Crystal	Symmetry	System	Method	Remark	Result
AsH3/(2×1)-O/Mo(110) with half a monolayer of threefold-site O	-	0.89 intact molecules per nm²	r²SCAN+rVV10	at best metastable, as a reacted form is lower in r2SCAN+rVV10	Q_Bader(adsorbate), net 0.15 e; adsorbate-induced work function change -0.64 eV
am-InGaZnO4	-	O atom (bonded to 2 In and 2 Zn at 2.03 to 2.22 Å), defect-free, melt-quenched sample 5	r²SCAN with semicore states	such values missed their lab check; a learned potential made the glass	¹⁷O quadrupole coupling constant (C_Q) 2.06 MHz
gas-phase EI fragmentation pathway Si3H8 + e⁻ → SiH(SiH3)2 + H⁺ + 2e⁻	-	-	PBE0-D3(BJ)//ωB97X-D3(BJ)	not checked against measurements	thermochemical threshold E_th(0 K) 17.12 eV
CH3CH2CHC* dissociation to CH3CHCHC* + H* on the TiN(100) surface exposing both N and Ti	-	-	optB88-vdW//rev-vdW-DF2	not checked against measurements	ΔE_r (each adsorbed species calculated separately) 0.82 eV
amorphous HfO2 on amorphous In3GaZn2O8	-	added N atom (bonded to 1 H at 1.01 Å, 1 O at 1.43 Å, 1 Zn at 1.94 Å and 1 In at 2.12 Å; 2.0 Å into the amorphous In3GaZn2O8 from the interface) at N on O's site with added H (charge +2; 1.6 Å into the amorphous In3GaZn2O8 from the interface) in a stack	HSE	one small model of the interface; includes a wider rearrangement of the stack; a lower structure may be missing	q_IAO(N) in the ground state -0.63 e
surface reaction Ir(CH2CHCH2)2(ads) + O(ads) → Ir(CH2CHCH2)(CH2CHCH)(ads) + OH(ads) on Ir(211)	-	-	rev-vdW-DF2	this method puts whole depositions too far uphill	ΔE_r (each adsorbed species calculated separately) -0.11 eV
a-SiO2 slab with 4.1 surface OH per nm²	-	reaction O-[C4H12NSi]* + MoCl5 → O-MoCl4* + [C4H12NSi]Cl at a full inhibitor layer of bis(dimethylamino)dimethylsilane (bound by SiMe2(NMe2)2 + H* → SiC4H12N* + C2H7N; 2.1 per nm²), less one molecule per cell,, in-plane cell area 1.45 nm²	HSE06-D3(BJ)//r²SCAN+rVV10	not checked against measurements; one patch of a glass that a learned potential made; the reference layer relaxed to a lower form; the slab has a lower form	energy of the transition state with respect to the separated reactants 1.58 eV; activation energy E_a referenced to the adsorbed state 2.41 eV; ΔE_r for forming the adsorbed products from the non-interacting reactants -0.42 eV
amorphous In-Ga-Zn oxide (In:Ga:Zn = 5:1:3)	-	O atom (bonded to 2 In, 1 Ga and 1 Zn; 2.79 Å from the defect) at interstitial H (charge +1; as a hydroxyl; nearest metals Zn at 2.6 Å, In at 2.8 Å, Zn at 2.8 Å, In at 2.9 Å and Ga at 3.0 Å)	HSE06 on r²SCAN geometries	such values missed their lab check; a learned potential made the glass; includes a lasting rearrangement of the glass	¹⁷O quadrupole coupling constant (C_Q) -2.56 MHz
a free-standing (100) film of 6 cation layers cut from monoclinic (P21/c) HfO2	-	with 1 NH3 taken up on each face per 27 Å² cell	one-shot HSE06 on r²SCAN+rVV10 orbitals and geometries	not checked against measurements; sensitive to the arrangement of H; the k-mesh can miss a band edge	VBM depth below the mean vacuum level of the two faces 6.19 eV; average electron affinity (EA) of the top and bottom surfaces 0.85 eV; calculated band gap (counting any surface states) 5.3 eV
Si(100) (2×1) reconstructed surface with every dimer atom capped by one H	-	reaction Si-H* + RuCpEt(CO)2 → Si-Et* + RuH(C5H5)(CO)2 (RuCpEt(CO)2 = dicarbonyl(cyclopentadienyl)(ethyl)ruthenium), 10 Pa gas pressure, 1.18 nm² cell	transition-state theory on HSE06-D3(BJ)//r²SCAN+rVV10	r2SCAN+rVV10 missed its lab check on sticking probabilities; a lower path may exist; with estimated vibrations	log10[k(250 °C)/s⁻¹] for the adsorbed precursor state reacting -7.8
amorphous ternary oxide containing indium and zinc in a mole ratio of 1 to 3	-	O atom (bonded to 2 In and 2 Zn; 2.93 Å from the defect) at an O vacancy holding two H (charge 0; as two H on metals; the missing O was bonded to 1 In and 3 Zn; nearest metals Zn at 2.1 Å, Zn at 2.1 Å, Zn at 2.3 Å, In at 2.3 Å and Zn at 3.2 Å)	r²SCAN	such values missed their lab check; a learned potential made the glass	¹⁷O quadrupole coupling constant (C_Q) -1.06 MHz; electric field gradient asymmetry parameter 0.60
bare CoSi2(111), ending in a Si-Co-Si trilayer	-	N atom (bonded to 2 C and Si, and to Si of the surface; one of 2 alike) of intact adsorbed SiH(NMe2)3, coverage 0.91 per nm²	PBEsol ΔSCF on r²SCAN+rVV10 geometries	its lab check passed, but had no case like this; at best metastable, as a reacted form is lower; the hole is probably overscreened in this small cell	binding energy E_b of the nitrogen 1s level with respect to the Fermi energy after calibration to one experimental line 400.27 eV
Ru(dmbd)(CO)3 adsorbed on Ru(0001) precovered with 0.6 dmbd per nm²	-	1.59 nm² cell, dmbd: 2,3-dimethylbutadiene	rev-vdW-DF2	this method missed its lab check on clean surfaces; a ligand is bound by another atom than usual	adsorption energy E_ads (negative = bound) -3.73 eV
cubic Y2O3	Ia-3	point defect B_O	HSE	a charge may not be stable; the carriers may be the host's own; the host's gap may be too narrow	(-/3-) charge transition level above the VBM 5.37 eV; (-/3-) charge transition level below the CBM 0.28 eV
self-supporting (001)-cut sheet of tetragonal anatase (I41/amd) TiO2 made up of 6 layers of cations	-	(2×2) surface cell of 57 Å², 8 H2O adsorbed per side	r²SCAN on r²SCAN+rVV10 geometries	not checked against measurements; some molecules are loosely bound and turn easily; sensitive to the arrangement of H	magnitude of the vacuum potential step across the slab 0.00 eV
β-Si3N4	-	O_N-O_i associate, charge 0, Cs symmetry, atom: the defect's O with the longer distance to its nearest Si, with 2 Si as neighbours	PBEsol at r²SCAN's lattice	-	ω_E (stiffest axis, all other atoms clamped) 848 cm^-1